Calculated properties

formula & symmetry & system & functional & remark & result \\
\hline
amorphous In-Ga-Zn oxide (In:Ga:Zn = 1:3:2) & - & Zn atom (bonded to 3 O at 1.82 to 1.97 Å), defect-free, quenched sample 8 & r2SCAN meta-GGA & such values missed their lab check; a learned potential made the glass & quadrupole coupling C_Q of ⁶⁷Zn 46.1 MHz; field-gradient asymmetry η 0.80 \\
the gas-phase dissociative ionization e⁻ + MgCpPh → MgPh⁺ + Cp + 2 e⁻ & - & - & ωB97M-V//ωB97X-D3(BJ) & not checked against measurements & thermochemical threshold energy at 0 K 10.18 eV \\
monoclinic zirconium dioxide & P2$_1$/c & Ti substituting for Zr next to a vacant O site, charge +2, on the O site with 3 Zr at 2.05 to 2.16 Å, atom: Ti with 6 O at 1.89 to 2.27 Å, part of the defect & PBEsol ΔSCF on r2SCAN geometries & such values missed their lab check, which had only other elements & core-level Ti 2p binding-energy shift (relative to Ti on Zr's site at charge 0) 0.34 eV \\
HZO & Pc & C substituting for O next to Mg substituting for Hf, polar orthorhombic phase, Hf and Zr in alternate (001) planes, charge -1, at a 3-fold site of O, C1 symmetry, local vibrational mode: the only one, mainly a stretch of O-C & RPBE at r2SCAN's lattice & its lab check passed, but had no case like this & harmonic wavenumber 993 cm-1 \\
amorphous indium-gallium oxide (2:1 In:Ga) & - & In atom (bonded to 6 O; 3.82 Å from the defect) at an O vacancy holding two H (charge 0; as two H on metals; the missing O was bonded to 1 In and 2 Ga; nearest metals Ga at 1.9 Å, Ga at 2.0 Å, In at 2.5 Å, In at 3.1 Å and In at 3.3 Å) & r2SCAN meta-GGA & not checked against measurements; a learned potential made the glass; with the core hole its sign may differ & initial-state In 1s binding-energy shift (relative to its element's mean in the defect-free film) -0.11 eV; initial-state In 1s binding-energy shift (relative to the same atom without the defect) -0.07 eV \\
non-crystalline In–Ga–Zn oxide with [In]:[Ga]:[Zn] = 2:3:1 & - & O atom (neighbours Ga at 1.88 Å (which has 4 O), In at 2.13 Å (5 O), In at 2.17 Å (6 O); 2.78 Å from the defect) at an O vacancy (charge +2; the missing O was bonded to 2 In, 1 Ga and 1 Zn; nearest metals In at 2.0 Å, Zn at 2.0 Å, In at 2.4 Å, Ga at 2.6 Å and Ga at 3.6 Å) & r2SCAN meta-GGA & not checked against measurements; a learned potential made the glass; without the cell's charged background, about 0.2 eV higher per unit of positive charge; with the core hole its sign may differ & initial-state O 1s binding-energy shift (relative to its element's mean in the defect-free film) -0.02 eV; initial-state O 1s binding-energy shift (relative to the same atom without the defect) 0.41 eV \\
cubic InAl$_3$As$_4$ & P$\bar{4}$3m & Ta interstitial defect, ordered alloy, chemical potentials referenced to the elemental phases & r2SCAN with HSE06 band edges & a lower state may be missing; not checked against measurements & formation energy with Fermi level in mid gap 3.83 eV; most stable charge with Fermi level in mid gap 2 e \\
the aqueous oxidation of the In-P bond of In(OH)2(H2O)-PH2 (a cluster model of InP) by Br2 & - & 3 further explicit waters, etchant at 1 mol/L, multistep oxidation & PBE0-D3(BJ)/SMD//B3LYP-D4 & this method missed its lab check; no saddle was found, so a constrained structure stands in for it; in ωB97M-V/SMD it lies below a neighboring minimum, so is no barrier from that side; includes the metal's uptake of water; the metal may hold too few waters & Gibbs energy of the second transition state relative to the separated reactants (P-Br forms, 25 °C) -158.9 kJ/mol \\
interstitial H in amorphous In-Sn-Zn oxide (In:Sn:Zn = 1:1:1) & - & 150-atom sample no. 5, Fermi level at the conduction band minimum, against ½H2 & HSE06 (relaxed in HSE06) & a learned potential made the glass; the activation energy is too high, to judge by measurements on In-Ga-Zn oxides & lowest formation energy plus long-range migration barrier (charge +1) 0.03 eV \\
rhombohedral LaAlO3 & R-3c & Bi on La's site & DD-RSH-CAM & a less sure level; a charge may not be stable & zero phonon line (hole capture at charge -1) 5.68 eV; relaxation energy (hole capture at charge -1) 1.18 eV; mean phonon energy (hole capture at charge -1) 61 meV; classical barrier to nonradiative capture (hole capture at charge -1) 4.28 eV; emission peak if radiative (hole capture at charge -1) 4.50 eV; emission width at 300 K (hole capture at charge -1) 0.69 eV \\
H-covered Si$_{0.5}$Ge$_{0.5}$(100) surface (2×1, 1 H on each dimer atom) & - & etch step H2O2(g) → H2O (near the surface, with no covalent bond to it) + O (on a further Si and a further Si), with the surface's Si-Si parted (the first reaction of H2O2 near the Si-Ge back bond of (*Ge)2(*GeH)SiH), near the site: one Ge that starts bonded to Si at 2.39, Si at 2.40, Si at 2.44 and Ge at 2.45 Å, 1.22 nm² cell & transition-state theory on HSE06-D3(BJ)//r2SCAN+rVV10 & r2SCAN+rVV10 missed its lab check on barriers; another bond may react more easily; one random arrangement of the alloy & log10 of the rate of crossing the barrier in s⁻¹ (from the gas at 1 Torr, per free site, 25 °C) -12.6; log10 of the rate of crossing the barrier in s⁻¹ (from the gas at 1 Torr, per free site, 250 °C) -6.4; log10 of the rate of crossing the barrier in s⁻¹ (from the gas at 1 Torr, per free site, 600 °C) -2.8; log10 of the rate constant of crossing the barrier in s⁻¹ (from the adsorbed state, 25 °C) -6.8; log10 of the rate constant of crossing the barrier in s⁻¹ (from the adsorbed state, 250 °C) 1.0; log10 of the rate constant of crossing the barrier in s⁻¹ (from the adsorbed state, 600 °C) 5.2 \\
amorphous Ga-Zn oxide (Ga:Zn = 2:1) & - & Ga atom (bonded to 4 O; 3.12 Å from the defect) at an O vacancy (charge +2; the missing O was bonded to 3 Ga; nearest metals Ga at 2.0 Å, Ga at 2.5 Å, Ga at 3.1 Å, Ga at 3.5 Å and Ga at 3.5 Å) & LAK on r2SCAN geometries & such values missed their lab check; a learned potential made the glass & quadrupole coupling C_Q of ⁷¹Ga 23.6 MHz \\
N_O defect near the interface between amorphous Al$_2$O$_3$ and the amorphous In$_3$GaZn$_2$O$_8$ beneath it & - & a-In$_3$GaZn$_2$O$_8$ side, 6.9 Å from interface 1, local coordination 1 Ga + 1 In + 2 Zn & r2SCAN meta-GGA & one site in one model; a metastable level in HSE06; the glass itself may hold the carrier; includes a wider rearrangement of the stack; not converged with the cell's size; its depth differs with its charge; the same calculation in HSE06 missed its lab check & transition level above valence band of amorphous In3GaZn2O8 (+5/+4) 0.74 eV; transition level above valence band of amorphous In3GaZn2O8 (+4/+3) 0.52 eV \\
zinc-blende indium(III) phosphide & F$\bar{4}$3m & Mg substituting for In next to O substituting for P, charge 0, atom: P with 3 In at 2.53 to 2.56 Å and 1 Mg at 2.57 Å, 2.6 Å from the defect & HSE06 ΔSCF on r2SCAN geometries & such values missed their lab check, which had only other elements; one k-point can split like atoms by about 0.3 eV & core-level P 2p binding-energy shift (relative to the perfect crystal) -0.38 eV \\
trigonal Ni$_2$Al$_3$ & P$\bar{3}$m1 & D5₁₃ lattice, sheared in [$\bar{1}$2$\bar{1}$0] on (10$\bar{1}$1) with the cell free to relax all other stresses & r2SCAN meta-GGA & the indices depend on the axes' setting, which may be turned 180° about c from the usual one & strain normal to the plane (at 21% shear strain) 0.6 %; strain normal to the plane (at 24.5% shear strain) 1.0 %; strain normal to the plane (at 28% shear strain) 1.8 %; strain normal to the plane (at 29.8% shear strain) 2.3 %; strain normal to the plane (at 31.5% shear strain) 3.2 % \\
interstitial H near the HfO$_2$/GaAs(110) interface & - & 1.7 Å into the amorphous HfO2 from interface 2, the lower (110) face of GaAs against HfO2, bonded to 1 O at charge +1, bonded to 1 Ga + 1 Hf at charge -1 & HISS & one site in one model; a metastable level in HSE06; the H stays a proton, with its electrons on the stack's own atoms; its depth differs with its charge; the same calculation in HSE06 missed its lab check & transition level above valence band of GaAs (0/-1) 0.42 eV \\
cubic yttria & Ia$\bar{3}$ & Ca substituting for Y next to F substituting for O, charge +1, spin 1/2, on the Y site with 6 O at a mean 2.28 Å, about C1 symmetry, nucleus: O with 4 Y at 2.24 to 2.34 Å, 2.84 Å from the atom with the most spin & DD-PBE0 on HSE06 geometries & the sign means little, as η is near 1 & quadrupole coupling eQVzz/h of ¹⁷O -0.95 MHz \\
gas-phase dissociative ionization e⁻ + Cr(CO)5(SMe2) → Cr(CO)5⁺ + Me2S + 2 e⁻ & - & - & ωB97M-V//ωB97X-D3(BJ) & not checked against measurements; far from the other functionals; the double hybrid and the other functionals disagree; a ground state's spin is unsure & thermochemical threshold energy at 0 K 8.77 eV \\
Nb on Ti's site in amorphous Ti38B25N37 & - & mean over sites & RPBE on r2SCAN geometries & not checked against measurements; a learned potential made the glass; sites were chosen for an easy hop of the host's atom & binding energy to a neighbouring Ti vacancy (positive if they attract) -0.02 eV \\
Zr at the Σ11 (113)[1-10] symmetric tilt grain boundary in fcc Rh & - & one solute atom per 0.84 nm² & r2SCAN meta-GGA & only its sign was checked against measurements & Rice-Wang change in the work of separation per solute atom (negative if embrittling) (solute left where the cleavage finds it) -0.03 eV; change in the work of separation per area (solute left where the cleavage finds it) -0.01 J/m² \\
amorphous gallium-zinc oxide (1:5 Ga:Zn) & - & Zn atom (bonded to 4 O; 3.43 Å from the defect) at an O vacancy (charge 0; the missing O was bonded to 1 Ga and 2 Zn; nearest metals Zn at 1.6 Å, Zn at 1.6 Å, Ga at 1.6 Å, Zn at 3.2 Å and Zn at 3.4 Å) & HSE06 on r2SCAN geometries & such values missed their lab check; a learned potential made the glass & quadrupole coupling C_Q of ⁶⁷Zn 22.1 MHz \\
outward diffusion of O at the Ni-terminated δ-Ni2Si(100) surface & - & axes b < a < c, 1.9 O atoms/nm², from its most stable site up to 2.15 Å deep to that on the surface & rev-vdW-DF2 & not checked against measurements; a whole plane shifted sideways, so it may depend on the slab's size & overall barrier (without zero-point energy) 0.23 eV; zero-point correction to the barrier -0.03 eV; rate prefactor (300 °C) 9.1e+12 s⁻¹ \\
wurtzite gallium(III) nitride & - & As substituting for N next to P substituting for N, charge +1, spin 1/2, about C1 symmetry, nucleus: Ga with 3 N at 1.92 to 1.93 Å and 1 P at 2.28 Å, 5.04 Å from the atom with the most spin & HSE06 hybrid DFT & the isotropic part lacks core polarization & principal ⁶⁹Ga hyperfine value (smallest in size) 60.2 MHz; principal ⁶⁹Ga hyperfine value (middle in size) 61.5 MHz; principal ⁶⁹Ga hyperfine value (largest in size) 128 MHz \\
gaseous Sb(iPr)Cl2 & - & name: dichloro(isopropyl)antimony & G0W0@ωB97X-D3(BJ)//ωB97X-D3(BJ) & not checked against measurements & binding energy of occupied level 2 (counted from the highest, with levels of like energy grouped) 11.3 eV; binding energy of occupied level 3 (counted from the highest, with levels of like energy grouped) 11.6 eV; binding energy of occupied level 4 (counted from the highest, with levels of like energy grouped) 12.1 eV; binding energy of occupied level 5 (counted from the highest, with levels of like energy grouped) 12.4 eV; binding energy of occupied level 6 (counted from the highest, with levels of like energy grouped) 12.8 eV; binding energy of occupied level 7 (counted from the highest, with levels of like energy grouped) 13.4 eV \\